Simulation summary

compound & system & method & remark & quadrupole coupling C_Q of ¹⁷O [MHz] \\
\hline
Ga-Zn-O in the amorphous phase (Ga:Zn at. ratio 1:2) & O atom (bonded to 3 Ga at 1.87 to 1.91 Å), defect-free, quenched sample 3 & r2SCAN with semicore states & such values missed their lab check; a learned potential made the glass & 5.86 \\